Calculated properties

- ordered LaIn0.5Ga1.5Al2 (Amm2): MACE-MPA-0 (machine-learned potential) formation energy -0.44 eV/atom
- TiWAl (I4mm): DFT-HSE06 (remark: doubtful: it includes the strain energy of another functional's geometry) formation energy -0.14 eV/atom
- Cd2Zn4S5Se (R3m): DFT (LDA) formation energy -0.79 eV/atom
- InAlGa2AsSb3 (Pm): r²SCAN+D3(BJ) formation energy -0.23 eV/atom
- CaGa2O4 (P21): DFT-r2SCAN formation energy -2.45 eV/atom
- RbCu2VS4 (Ama2): DFT-HSE06 formation energy -0.96 eV/atom
- NaGeAs (R3m): DFT-PBEsol formation energy -0.27 eV/atom
- In4Te2SeS (R3m): vdW-DF-C09 formation energy -0.40 eV/atom
- Ag2ZnSnS2Te2 (Fmm2): DFT-r2SCAN formation energy -0.34 eV/atom
- ordered In0.75Ga0.25Sb0.5As0.5 (P3m1): MS2 formation energy -0.12 eV/atom
- CaScCu2Ga2 (P-3m1): MACE-MPA-0 (machine-learned potential) formation energy -0.45 eV/atom
- C15 TiCo2 (Fd-3m): TPSS (remark: doubtful: it includes the strain energy of another functional's geometry) formation energy -0.29 eV/atom